* Ba3Ga4Sn7 (space group C2/m): r2SCAN resistivity–mean free path product along the worst axis 71.9 ×10⁻¹⁶ Ω m²
* GeO2Rb2S (space group P-1): r2SCAN E(VB) − E(VB−1) 0.20 eV
* CaAg2 (space group Cmcm): r2SCAN reflectivity for light of wavelength 450 nm 71 %, reflectivity for light of wavelength 550 nm 76 %, reflectivity for light of wavelength 633 nm 77 %, reflectivity for light of wavelength 650 nm 77 %
* HfNiTe (space group Cmcm): r²SCAN+rVV10 interband ε_2 at 3 eV 10, interband ε_2 at 5 eV 11